Relaxed structures from a DFT study of Al on Si's site next to Al on Si's site in Si3N4 (P63/m)

They can include metastable forms and reference structures, such as a clean host or a free molecule. Learned potentials proposed many of the starting structures, and made any amorphous part.

A periodic cell (Al2N96Si70), relaxed in HSE06:
168
Lattice="0 -13.1593 0 11.3963 -6.5797 0 -3.7988 6.5797 11.6104" pbc="T T T"
N 8.618 -15.313 0.722
Si 5.383 -14.693 0.718
Si 10.03 -14.311 0.721
N 5.143 -12.988 0.697
N 1.356 -11.202 0.719
N 8.997 -11.182 0.733
Si -0.216 -10.484 0.72
N 0.004 -8.776 0.706
N 4.822 -8.77 0.723
Si 1.595 -8.109 0.716
N 1.425 -6.385 0.717
N 9 -6.355 0.724
N 5.177 -4.529 0.693
Si 3.576 -3.894 0.715
N 1.066 -2.2 0.696
N 3.794 -2.191 0.727
Si 2.435 -1.143 0.715
Si 7.381 -10.604 0.784
Si 9.293 -8.039 0.768
Si 6.126 -7.655 0.776
N 7.635 -8.76 1.309
N 6.511 -11.113 2.096
N 10.189 -8.464 2.143
N 6.105 -6.648 2.089
N 10.369 -17.552 2.172
Si 7.813 -15.788 2.18
N 6.223 -15.107 2.178
N 2.368 -13.375 2.176
N 10.022 -13.369 2.168
Si 5.117 -12.056 2.161
Si 2.176 -11.654 2.176
Si 9.85 -11.648 2.195
N 3.758 -10.998 2.155
Si 3.998 -9.293 2.19
N 2.421 -8.563 2.165
Si 1.409 -5.445 2.173
Si 8.954 -5.382 2.174
Si 5.991 -4.973 2.159
N 0.043 -4.395 2.153
N 2.799 -4.413 2.176
N 7.597 -4.336 2.173
Si 0.306 -2.7 2.162
N 7.682 -8.736 2.896
Si 9.273 -8.05 3.516
N 8.616 -15.298 3.632
Si 5.384 -14.675 3.637
Si 10.032 -14.301 3.632
N 5.16 -12.965 3.639
N 1.349 -11.207 3.629
N 9.057 -11.211 3.626
Al 7.363 -10.561 3.58
Si -0.219 -10.481 3.629
N 0.004 -8.773 3.624
N 4.786 -8.831 3.624
Si 1.6 -8.109 3.627
Al 6.17 -7.662 3.574
N 1.426 -6.382 3.629
N 9 -6.353 3.615
N 5.186 -4.565 3.64
Si 3.593 -3.904 3.636
N 1.054 -2.202 3.634
N 3.799 -2.193 3.634
Si 2.43 -1.153 3.633
N -1.415 -1.98 5.01
Si 5.16 -12.004 5.093
Si 2.19 -11.648 5.081
N 3.768 -10.985 5.098
N 6.527 -10.985 5.136
Si 4.006 -9.274 5.073
N 2.417 -8.562 5.084
N -1.38 -6.792 5.092
N 6.236 -6.739 5.135
Si 1.392 -5.432 5.083
Si 8.968 -5.411 5.08
Si -1.576 -5.07 5.075
Si 6.02 -5.047 5.091
N 0.017 -4.392 5.095
N 2.791 -4.412 5.087
N 7.607 -4.36 5.075
Si 0.204 -2.686 5.059
Si 7.81 -2.649 5.081
N 6.221 -1.958 5.091
N 2.374 -0.211 5.081
N -1.025 2.183 5.08
N 7.586 -8.777 6.422
N 8.61 -15.319 6.539
N 5.183 -12.966 6.546
N 1.359 -11.207 6.537
N 8.975 -11.19 6.528
Si -0.215 -10.487 6.533
Si 7.374 -10.507 6.518
N 0.001 -8.777 6.541
N 4.804 -8.748 6.531
Si 1.592 -8.103 6.532
Si 9.172 -8.096 6.49
Si -1.373 -7.734 6.538
Si 6.202 -7.72 6.516
N 1.421 -6.376 6.538
N 9.021 -6.373 6.52
N 5.178 -4.588 6.543
Si 3.591 -3.908 6.538
N 0.987 -2.157 6.515
Si 5.377 -1.52 6.541
Si 2.404 -1.154 6.529
N 3.784 -2.194 6.556
N -1.392 -1.975 7.949
Si 5.179 -12.003 7.979
N 3.797 -10.968 7.991
N 6.583 -10.986 7.99
Si 4.009 -9.251 7.979
N 2.421 -8.554 7.987
N -1.402 -6.783 7.987
N 6.193 -6.791 7.988
Si 1.382 -5.422 7.984
Si -1.592 -5.059 7.977
Si 6.011 -5.068 7.98
N 0.001 -4.386 7.984
N 2.782 -4.392 7.995
N 7.6 -4.39 7.98
Si 0.196 -2.672 7.967
Si 7.802 -2.674 7.981
N 6.209 -1.977 7.998
N 2.393 -0.214 7.989
Si -2.416 1.15 7.976
Si 2.209 1.514 7.981
N -1.023 2.178 7.984
Si 7.389 -10.488 9.429
N -0.001 -8.772 9.44
N 4.816 -8.753 9.434
N 7.597 -8.774 9.408
Si 1.592 -8.094 9.434
Si -1.382 -7.731 9.434
Si 6.217 -7.736 9.429
N 1.426 -6.365 9.437
N -2.423 -4.607 9.432
N 5.177 -4.614 9.437
Si 3.599 -3.913 9.444
N 1.008 -2.169 9.422
Si -2.211 -1.524 9.413
Si 5.388 -1.51 9.446
Si 2.408 -1.158 9.438
N -2.386 0.199 9.425
N 5.21 0.206 9.438
N 1.37 1.951 9.434
Si -0.21 2.671 9.432
N -2.796 4.416 9.434
N 3.798 -2.193 9.542
Si 5.179 -11.991 10.874
N 3.802 -10.962 10.886
N 6.577 -10.98 10.88
Si 4.012 -9.244 10.884
N 2.43 -8.547 10.881
N -1.412 -6.777 10.878
N 6.198 -6.786 10.881
Si 1.373 -5.425 10.892
Si -1.592 -5.056 10.882
Si 6.016 -5.068 10.883
N 0.001 -4.383 10.881
N 2.792 -4.377 10.903
N 7.601 -4.394 10.877
Si 0.208 -2.674 10.876
Si 7.82 -2.688 10.884
N -1.373 -1.974 10.868
N 6.204 -1.98 10.91
N 2.413 -0.22 10.894
Si -2.414 1.143 10.878
Si 2.213 1.531 10.887
N -1.022 2.17 10.878

A periodic cell (Al2N96Si70, charge -1, net moment 1 μB), relaxed in HSE06:
168
Lattice="0 -13.1593 0 11.3963 -6.5797 0 -3.7988 6.5797 11.6104" pbc="T T T"
N 8.615 -15.318 0.722
Si 5.381 -14.683 0.721
Si 10.026 -14.313 0.721
N 5.163 -12.974 0.704
N 1.36 -11.201 0.721
N 8.981 -11.186 0.729
Si -0.213 -10.483 0.722
Si 7.375 -10.508 0.726
N 0.003 -8.775 0.703
N 4.808 -8.751 0.722
Si 1.593 -8.104 0.719
Si 9.191 -8.091 0.737
Si 6.202 -7.711 0.723
N 1.421 -6.38 0.719
N 9.016 -6.366 0.73
N 5.18 -4.558 0.703
Si 3.587 -3.901 0.72
N 1.028 -2.18 0.717
N 3.79 -2.192 0.727
Si 2.419 -1.149 0.724
N 7.596 -8.772 0.793
N 6.524 -11.021 2.086
N 6.195 -6.709 2.08
N 10.374 -17.542 2.173
Si 7.812 -15.803 2.18
N 6.224 -15.11 2.176
N 2.37 -13.372 2.178
N 10.025 -13.375 2.165
Si 5.154 -12.012 2.155
Si 9.828 -11.652 2.184
Si 2.189 -11.648 2.177
N 3.766 -10.986 2.157
Si 4.003 -9.273 2.183
N 2.412 -8.563 2.166
N 10.064 -8.522 2.171
Si 1.397 -5.434 2.173
Si 8.972 -5.401 2.173
Si 6.015 -5.031 2.154
N 0.027 -4.393 2.155
N 2.798 -4.414 2.175
N 7.607 -4.352 2.177
Si 0.235 -2.687 2.171
N 8.616 -15.297 3.63
Si 5.387 -14.662 3.63
Si 10.032 -14.299 3.631
N 5.181 -12.949 3.629
N 9.053 -11.253 3.629
N 1.351 -11.205 3.628
Al 7.369 -10.571 3.628
Si -0.218 -10.479 3.63
N 0.004 -8.771 3.629
N 4.758 -8.805 3.628
N 7.691 -8.73 3.627
Si 1.6 -8.108 3.627
Si 9.279 -8.042 3.628
Al 6.165 -7.656 3.627
N 1.426 -6.38 3.627
N 9.051 -6.333 3.629
N 5.192 -4.59 3.627
Si 3.605 -3.909 3.627
N 1.033 -2.192 3.627
N 3.802 -2.193 3.629
Si 2.422 -1.158 3.627
Si 5.154 -12.012 5.102
Si 2.189 -11.649 5.08
N 3.766 -10.986 5.101
Si 4.003 -9.273 5.072
N 2.412 -8.564 5.088
N -1.372 -6.795 5.097
Si 1.397 -5.434 5.08
Si 8.972 -5.401 5.086
Si -1.568 -5.072 5.075
Si 6.015 -5.031 5.101
N 0.027 -4.393 5.099
N 2.798 -4.414 5.078
N 7.607 -4.351 5.081
Si 0.234 -2.687 5.083
Si 7.812 -2.643 5.08
N 6.224 -1.95 5.084
N -1.332 -1.942 5.085
N 2.371 -0.213 5.076
N -1.023 2.197 5.087
N 6.523 -11.021 5.17
N 6.195 -6.709 5.174
N 8.615 -15.317 6.539
N 1.358 -11.202 6.535
N 8.981 -11.186 6.53
Si -0.214 -10.483 6.538
Si 7.374 -10.508 6.53
N 4.809 -8.752 6.534
N 7.596 -8.772 6.46
Si 1.593 -8.104 6.534
Si 9.191 -8.091 6.519
Si -1.37 -7.732 6.542
Si 6.203 -7.711 6.53
N 1.42 -6.38 6.533
N 9.016 -6.367 6.529
Si 3.588 -3.902 6.533
N 1.028 -2.181 6.537
N 3.79 -2.192 6.533
Si 5.381 -1.524 6.54
Si 2.419 -1.15 6.53
N 5.163 -12.974 6.554
N 0.003 -8.774 6.553
N 5.182 -4.557 6.552
Si 5.176 -12.008 7.987
N 3.798 -10.966 7.992
N 6.582 -10.99 8.001
Si 4.013 -9.251 7.981
N 2.424 -8.555 7.988
N -1.403 -6.781 7.99
N 6.188 -6.783 8
Si 1.38 -5.428 7.98
Si -1.591 -5.057 7.98
Si 6.009 -5.058 7.986
N 0.002 -4.388 7.985
N 2.781 -4.408 7.979
N 7.601 -4.385 7.983
Si 0.21 -2.676 7.98
Si 7.808 -2.67 7.983
N -1.376 -1.969 7.973
N 6.224 -1.969 7.99
N 2.385 -0.204 7.978
Si -2.419 1.154 7.983
Si 2.208 1.52 7.98
N -1.024 2.179 7.987
Si 7.387 -10.489 9.437
N -0.002 -8.771 9.442
N 4.816 -8.753 9.438
N 7.596 -8.773 9.413
Si 1.59 -8.099 9.434
Si -1.38 -7.73 9.437
Si 6.215 -7.732 9.438
N 1.407 -6.377 9.428
N -2.424 -4.607 9.435
N 5.176 -4.607 9.437
Si 3.59 -3.911 9.428
N 1.015 -2.174 9.428
N 3.797 -2.193 9.445
Si -2.209 -1.522 9.426
Si 5.388 -1.518 9.44
Si 2.414 -1.153 9.425
N -2.387 0.202 9.431
N 5.207 0.204 9.441
N 1.371 1.971 9.428
Si -0.212 2.674 9.435
N -2.783 4.41 9.435
Si 5.178 -12.004 10.887
N 3.8 -10.966 10.886
N 6.575 -10.981 10.886
Si 4.009 -9.251 10.887
N 2.426 -8.548 10.883
N -1.415 -6.781 10.885
N 6.197 -6.782 10.885
Si 1.378 -5.428 10.881
Si -1.589 -5.057 10.885
Si 6.007 -5.059 10.89
N 0 -4.386 10.877
N 2.785 -4.41 10.865
N 7.6 -4.388 10.877
Si 0.213 -2.672 10.885
Si 7.808 -2.675 10.884
N -1.375 -1.975 10.875
N 6.221 -1.969 10.893
N 2.387 -0.204 10.863
Si -2.419 1.151 10.883
Si 2.208 1.522 10.879
N -1.02 2.172 10.882

A periodic cell (Al2N96Si70, charge -2), relaxed in HSE06:
168
Lattice="0 -13.1593 0 11.3963 -6.5797 0 -3.7988 6.5797 11.6104" pbc="T T T"
N 8.617 -15.339 0.734
Si 5.388 -14.683 0.73
Si 10.012 -14.288 0.735
N 5.204 -12.958 0.731
N 1.368 -11.192 0.725
Si -0.218 -10.477 0.721
Si 7.381 -10.479 0.738
N -0.002 -8.768 0.749
N 4.822 -8.759 0.727
N 7.594 -8.765 0.722
Si 1.587 -8.096 0.719
Si 9.187 -8.099 0.726
Si 6.216 -7.732 0.716
N 1.42 -6.371 0.726
N 9.001 -6.377 0.731
N 5.163 -4.613 0.715
Si 3.58 -3.911 0.717
N 1.017 -2.16 0.731
N 3.797 -2.197 0.738
Si 2.424 -1.155 0.734
N 8.966 -11.151 0.778
N 10.375 -17.567 2.177
Si 7.813 -15.832 2.178
N 6.226 -15.127 2.182
N 2.392 -13.361 2.182
N 9.981 -13.361 2.212
Si 5.174 -12.006 2.18
Si 2.203 -11.637 2.173
Si 9.798 -11.64 2.198
N 3.793 -10.968 2.17
N 6.569 -10.983 2.189
Si 4.009 -9.253 2.173
N 2.426 -8.548 2.175
N 10.025 -8.542 2.179
N 6.185 -6.784 2.16
Si 1.374 -5.426 2.172
Si 8.971 -5.427 2.179
Si 6.001 -5.061 2.163
N -0.003 -4.386 2.192
N 2.77 -4.399 2.169
N 7.593 -4.388 2.178
Si 0.209 -2.672 2.176
N 8.616 -15.336 3.636
Si 5.39 -14.68 3.632
Si 10.015 -14.313 3.642
N 5.2 -12.957 3.628
N 1.367 -11.187 3.623
Si -0.219 -10.485 3.628
Si 7.381 -10.485 3.638
N -0.001 -8.773 3.635
N 4.817 -8.761 3.618
N 7.595 -8.773 3.61
Si 1.59 -8.1 3.625
Si 9.185 -8.098 3.629
Si 6.214 -7.729 3.616
N 1.408 -6.376 3.625
N 9.007 -6.374 3.629
N 5.16 -4.612 3.594
Si 3.582 -3.907 3.621
N 1.016 -2.169 3.626
N 3.797 -2.19 3.629
Si 2.418 -1.152 3.631
N 8.964 -11.188 3.65
N 6.182 -6.785 5.042
Si 5.177 -12.011 5.083
Si 2.21 -11.635 5.071
N 3.798 -10.972 5.058
N 6.58 -10.997 5.085
Si 4.016 -9.256 5.078
N 2.428 -8.551 5.072
N -1.393 -6.78 5.087
Si 1.372 -5.422 5.075
Si 8.967 -5.426 5.086
Si -1.595 -5.06 5.093
Si 5.983 -5.057 5.067
N -0.009 -4.386 5.083
N 2.742 -4.377 5.059
N 7.591 -4.387 5.066
Si 0.21 -2.672 5.077
Si 7.806 -2.675 5.088
N -1.37 -1.969 5.075
N 6.23 -1.953 5.078
N 2.378 -0.199 5.075
N -1.022 2.177 5.079
N 5.137 -4.526 6.422
N 8.617 -15.297 6.524
N 5.202 -12.96 6.53
N 1.381 -11.183 6.519
N 8.971 -11.202 6.545
Si -0.206 -10.49 6.53
Si 7.387 -10.483 6.539
N 0.006 -8.774 6.523
N 4.821 -8.781 6.515
N 7.606 -8.784 6.489
Si 1.596 -8.099 6.527
Si 9.184 -8.097 6.532
Si -1.367 -7.731 6.533
Si 6.216 -7.718 6.528
N 1.418 -6.372 6.526
N 9.034 -6.374 6.527
Si 3.584 -3.891 6.508
N 1.019 -2.174 6.524
N 3.782 -2.169 6.53
Si 5.385 -1.53 6.535
Si 2.409 -1.142 6.53
N 6.216 -6.792 7.886
Si 5.179 -12.007 7.982
N 3.797 -10.978 7.96
N 6.588 -11.004 7.985
Si 4.021 -9.253 7.99
N 2.421 -8.554 7.972
N -1.372 -6.789 7.983
Si 1.4 -5.421 7.983
Si -1.579 -5.072 7.988
Al 5.999 -5.023 7.971
N 0.01 -4.39 7.981
N 2.788 -4.392 7.982
N 7.693 -4.328 7.988
Si 0.215 -2.675 7.977
Si 7.831 -2.661 7.987
N -1.353 -1.963 7.973
N 6.231 -1.96 7.984
N 2.363 -0.197 7.979
Si -2.42 1.166 7.984
Si 2.211 1.527 7.976
N -0.974 2.153 7.98
Si 7.408 -10.491 9.436
N 0.01 -8.773 9.438
N 4.764 -8.807 9.441
Si 1.605 -8.102 9.434
Si -1.361 -7.726 9.442
Al 6.237 -7.703 9.424
N 1.423 -6.374 9.436
N -2.421 -4.672 9.436
N 1.019 -2.178 9.431
N 3.786 -2.176 9.431
Si -2.202 -1.532 9.433
Si 5.384 -1.526 9.433
Si 2.411 -1.149 9.427
N -2.373 0.201 9.434
N 5.197 0.203 9.434
N 1.385 1.978 9.433
Si -0.203 2.67 9.43
N -2.778 4.456 9.445
N 7.681 -8.837 9.453
N 5.145 -4.554 9.536
Si 3.596 -3.902 9.457
Si 5.179 -12.009 10.886
N 3.795 -10.982 10.911
N 6.587 -11.006 10.888
Si 4.011 -9.259 10.877
N 2.415 -8.558 10.898
N -1.377 -6.786 10.901
Si 1.378 -5.425 10.89
Si -1.588 -5.069 10.888
Si 5.992 -5.044 10.921
N -0.003 -4.389 10.886
N 2.75 -4.381 10.907
N 7.6 -4.362 10.907
Si 0.217 -2.676 10.885
Si 7.811 -2.659 10.882
N -1.349 -1.958 10.894
N 6.23 -1.946 10.889
N 2.372 -0.205 10.878
Si -2.439 1.155 10.875
Si 2.21 1.519 10.882
N -1.023 2.177 10.877
N 6.21 -6.724 10.986

A periodic cell (Al2N96Si70), relaxed in DD-r2SCAN (24.8% exact exchange):
168
Lattice="0 -13.1054 0 11.3496 -6.5527 0 -3.7832 6.5527 11.5686" pbc="T T T"
N 8.581 -15.251 0.72
Si 5.36 -14.63 0.715
Si 9.988 -14.255 0.719
N 5.123 -12.932 0.695
N 1.353 -11.157 0.716
N 8.964 -11.137 0.73
Si -0.211 -10.441 0.718
N 0.005 -8.74 0.704
N 4.801 -8.736 0.721
Si 1.588 -8.073 0.713
N 1.42 -6.357 0.715
N 8.963 -6.327 0.722
N 5.159 -4.512 0.691
Si 3.566 -3.878 0.713
N 1.06 -2.192 0.694
N 3.779 -2.182 0.725
Si 2.424 -1.141 0.713
Si 7.355 -10.562 0.781
Si 9.255 -8.003 0.765
Si 6.099 -7.626 0.774
N 7.604 -8.724 1.297
N 6.487 -11.066 2.088
N 3.743 -10.953 2.148
N 10.145 -8.429 2.136
N 6.081 -6.623 2.082
N 0.044 -4.377 2.146
N 10.33 -17.478 2.165
Si 7.779 -15.723 2.172
N 6.196 -15.044 2.171
N 2.359 -13.323 2.169
N 9.982 -13.317 2.16
Si 5.099 -12.004 2.154
Si 2.169 -11.609 2.168
Si 9.812 -11.603 2.188
Si 3.979 -9.255 2.183
N 2.409 -8.527 2.157
Si 1.406 -5.421 2.166
Si 8.92 -5.358 2.166
Si 5.968 -4.956 2.152
N 2.791 -4.394 2.169
N 7.566 -4.319 2.165
Si 0.302 -2.688 2.155
N 7.652 -8.7 2.895
Si 9.236 -8.013 3.505
N 8.579 -15.237 3.62
Si 5.362 -14.612 3.625
Si 9.99 -14.245 3.619
N 5.139 -12.91 3.627
N 1.347 -11.162 3.616
N 9.023 -11.167 3.614
Al 7.337 -10.521 3.568
Si -0.215 -10.438 3.616
N 4.763 -8.796 3.611
N 0.005 -8.737 3.611
Si 1.593 -8.074 3.614
Al 6.141 -7.632 3.562
N 1.421 -6.354 3.617
N 8.965 -6.325 3.603
N 5.168 -4.547 3.628
Si 3.582 -3.888 3.624
N 1.048 -2.194 3.622
N 3.785 -2.184 3.621
Si 2.419 -1.151 3.621
Si 0.202 -2.675 5.042
N -1.41 -1.971 4.992
Si 5.141 -11.953 5.075
Si 2.183 -11.603 5.063
N 3.754 -10.94 5.08
N 6.503 -10.94 5.118
Si 3.987 -9.236 5.055
N 2.405 -8.526 5.066
N -1.374 -6.767 5.074
N 6.21 -6.713 5.116
Si 1.389 -5.408 5.065
Si 8.935 -5.387 5.062
Si -1.567 -5.051 5.058
Si 5.997 -5.029 5.073
N 0.018 -4.374 5.077
N 2.783 -4.393 5.069
N 7.577 -4.342 5.057
Si 7.776 -2.638 5.063
N 6.194 -1.95 5.073
N 2.365 -0.213 5.064
N -1.017 2.175 5.062
N 7.556 -8.741 6.402
N 8.574 -15.257 6.516
N 5.163 -12.911 6.523
N 1.356 -11.162 6.514
N 8.942 -11.145 6.505
Si 7.347 -10.464 6.495
Si -0.21 -10.445 6.51
N 0.002 -8.741 6.518
N 4.784 -8.714 6.508
Si 1.586 -8.068 6.509
Si 9.135 -8.061 6.467
Si -1.368 -7.704 6.515
Si 6.176 -7.691 6.493
N 1.416 -6.348 6.515
N 8.984 -6.345 6.497
N 5.159 -4.57 6.52
Si 3.58 -3.893 6.515
N 3.77 -2.185 6.532
N 0.983 -2.15 6.493
Si 5.355 -1.511 6.518
Si 2.394 -1.152 6.507
Si -1.583 -5.041 7.949
Si 0.194 -2.661 7.939
N -1.387 -1.966 7.921
Si -2.404 1.147 7.948
Si 5.161 -11.952 7.951
N 3.782 -10.923 7.963
N 6.558 -10.94 7.962
Si 3.991 -9.212 7.951
N 2.41 -8.518 7.959
N -1.395 -6.757 7.959
N 6.169 -6.765 7.959
Si 1.379 -5.398 7.956
Si 5.988 -5.05 7.952
N 0.002 -4.368 7.956
N 2.773 -4.373 7.967
N 7.57 -4.372 7.952
Si 7.768 -2.662 7.953
N 6.183 -1.968 7.97
N 2.385 -0.216 7.961
Si 2.202 1.505 7.953
N -1.016 2.17 7.956
Si 7.362 -10.445 9.395
N 0 -8.736 9.406
N 4.795 -8.718 9.4
N 7.566 -8.738 9.375
Si 1.585 -8.059 9.401
Si -1.377 -7.701 9.4
Si 6.19 -7.706 9.396
N 1.42 -6.337 9.404
N -2.41 -4.589 9.398
N 5.159 -4.596 9.404
Si 3.588 -3.898 9.411
N 1.003 -2.162 9.388
Si -2.202 -1.515 9.38
Si 5.366 -1.501 9.412
Si 2.397 -1.155 9.404
N -2.375 0.201 9.391
N 5.189 0.208 9.404
N 1.368 1.942 9.4
Si -0.205 2.659 9.398
N -2.785 4.396 9.4
N 3.784 -2.184 9.506
Si 5.16 -11.94 10.835
N 3.787 -10.917 10.847
N 6.553 -10.934 10.841
Si 3.994 -9.206 10.845
N 2.418 -8.511 10.842
N -1.405 -6.753 10.839
N 6.174 -6.761 10.842
Si -1.584 -5.039 10.843
Si 5.993 -5.05 10.844
N 0.001 -4.365 10.842
N 7.571 -4.376 10.838
Si 0.206 -2.663 10.838
Si 7.786 -2.676 10.845
N -1.369 -1.965 10.829
Si -2.401 1.14 10.839
Si 2.206 1.522 10.848
N -1.015 2.163 10.839
Si 1.37 -5.401 10.853
N 2.783 -4.358 10.865
N 6.178 -1.971 10.871
N 2.404 -0.222 10.856

A periodic cell (Al2N96Si70, charge -1, net moment 1 μB), relaxed in DD-r2SCAN (24.8% exact exchange):
168
Lattice="0 -13.1054 0 11.3496 -6.5527 0 -3.7832 6.5527 11.5686" pbc="T T T"
N 8.579 -15.258 0.72
Si 5.358 -14.62 0.719
Si 9.984 -14.257 0.719
N 5.143 -12.919 0.702
N 1.357 -11.156 0.719
N 8.947 -11.142 0.727
Si 7.347 -10.465 0.723
Si -0.209 -10.442 0.72
N 0.003 -8.74 0.702
N 4.787 -8.717 0.719
Si 1.586 -8.069 0.717
Si 9.151 -8.056 0.733
Si 6.177 -7.684 0.721
N 1.415 -6.352 0.717
N 8.979 -6.339 0.727
N 5.161 -4.542 0.701
Si 3.575 -3.887 0.718
N 1.021 -2.173 0.715
N 3.775 -2.183 0.725
Si 2.408 -1.148 0.721
N 7.565 -8.736 0.787
Si 5.135 -11.961 2.148
N 6.499 -10.974 2.078
N 3.751 -10.942 2.15
N 6.17 -6.686 2.072
Si 5.992 -5.014 2.146
N 0.027 -4.375 2.148
N 10.334 -17.47 2.165
Si 7.778 -15.738 2.172
N 6.197 -15.047 2.169
N 2.361 -13.321 2.17
N 9.984 -13.324 2.157
Si 2.181 -11.604 2.169
Si 9.789 -11.607 2.176
Si 3.984 -9.235 2.175
N 2.399 -8.528 2.158
N 10.02 -8.487 2.163
Si 1.394 -5.411 2.166
Si 8.938 -5.377 2.165
N 2.788 -4.395 2.168
N 7.576 -4.335 2.17
Si 0.231 -2.676 2.163
N 8.579 -15.237 3.617
Si 5.364 -14.6 3.617
Si 9.99 -14.244 3.618
N 5.16 -12.894 3.616
N 1.348 -11.161 3.615
N 9.019 -11.209 3.617
Al 7.341 -10.535 3.616
Si -0.214 -10.437 3.617
N 4.735 -8.771 3.615
N 0.005 -8.736 3.616
N 7.66 -8.696 3.615
Si 1.592 -8.072 3.614
Si 9.245 -8.005 3.615
Al 6.133 -7.626 3.614
N 1.42 -6.352 3.614
N 9.014 -6.305 3.617
N 5.173 -4.573 3.615
Si 3.593 -3.895 3.614
N 1.026 -2.185 3.614
N 3.786 -2.185 3.616
Si 2.41 -1.156 3.614
Si 5.135 -11.961 5.084
Si 2.181 -11.605 5.062
N 3.751 -10.942 5.083
Si 3.984 -9.235 5.055
N 2.4 -8.528 5.07
N -1.366 -6.77 5.079
Si 1.394 -5.41 5.062
Si 8.938 -5.377 5.068
Si -1.561 -5.054 5.057
Si 5.992 -5.014 5.083
N 0.027 -4.375 5.081
N 2.789 -4.395 5.06
N 7.576 -4.335 5.063
Si 0.231 -2.676 5.066
Si 7.778 -2.633 5.062
N -1.33 -1.934 5.067
N 6.196 -1.942 5.066
N 2.362 -0.216 5.058
N -1.016 2.188 5.069
N 6.499 -10.975 5.153
N 6.17 -6.686 5.156
N 7.565 -8.737 6.44
N 8.578 -15.256 6.515
N 5.143 -12.919 6.531
N 1.355 -11.158 6.511
N 8.946 -11.142 6.507
Si 7.347 -10.465 6.507
Si -0.21 -10.441 6.515
N 0.003 -8.739 6.529
N 4.788 -8.718 6.511
Si 1.586 -8.069 6.511
Si 9.151 -8.057 6.497
Si -1.366 -7.704 6.518
Si 6.177 -7.684 6.508
N 1.414 -6.352 6.51
N 8.979 -6.339 6.506
N 5.163 -4.541 6.528
Si 3.577 -3.887 6.509
N 1.021 -2.174 6.513
N 3.775 -2.184 6.509
Si 5.358 -1.515 6.516
Si 2.407 -1.149 6.507
N -1.372 -1.961 7.945
N 2.375 -0.206 7.949
Si 5.157 -11.957 7.958
N 3.782 -10.922 7.963
N 6.558 -10.945 7.973
Si 3.994 -9.214 7.953
N 2.413 -8.519 7.959
N -1.398 -6.756 7.962
N 6.163 -6.759 7.972
Si 1.377 -5.405 7.952
Si -1.583 -5.039 7.952
Si 5.985 -5.041 7.957
N 0.002 -4.371 7.957
N 2.772 -4.389 7.95
N 7.57 -4.368 7.955
Si 0.207 -2.665 7.952
Si 7.773 -2.659 7.955
N 6.196 -1.96 7.961
Si -2.407 1.151 7.954
Si 2.2 1.51 7.951
N -1.017 2.17 7.959
Si 7.359 -10.447 9.404
N -0.002 -8.736 9.408
N 4.795 -8.719 9.404
N 7.566 -8.738 9.382
Si 1.583 -8.064 9.401
Si -1.376 -7.701 9.404
Si 6.189 -7.703 9.404
N 1.402 -6.349 9.394
N -2.412 -4.59 9.402
N 5.157 -4.59 9.403
Si 3.578 -3.896 9.394
N 1.009 -2.167 9.395
N 3.782 -2.185 9.409
Si -2.2 -1.514 9.393
Si 5.365 -1.51 9.405
Si 2.403 -1.151 9.392
N -2.377 0.203 9.397
N 5.185 0.204 9.408
N 1.368 1.961 9.394
Si -0.208 2.662 9.401
N -2.773 4.39 9.401
Si 5.159 -11.954 10.848
N 3.785 -10.922 10.847
N 6.551 -10.935 10.847
Si 3.991 -9.213 10.848
N 2.414 -8.513 10.845
N -1.409 -6.757 10.846
N 6.172 -6.758 10.846
Si 1.375 -5.405 10.842
Si -1.582 -5.04 10.847
N 0 -4.369 10.839
N 2.775 -4.391 10.826
N 7.569 -4.371 10.839
Si 0.21 -2.661 10.847
Si 7.774 -2.664 10.845
N -1.372 -1.967 10.836
N 2.378 -0.207 10.824
Si -2.407 1.147 10.844
Si 2.2 1.512 10.841
N -1.014 2.164 10.844
Si 5.983 -5.041 10.851
N 6.194 -1.96 10.853
